Calculated properties

[SevenNet-0 (machine-learned potential)] Na2CuSbO4 (P-6m2, no. 187): lowest optical phonon at the zone centre (negative if imaginary) = -45.91 cm⁻¹